Calculated properties

## Ca4Pt2Au (space group R-3m)
r²SCAN results
compression modulus: 56 GPa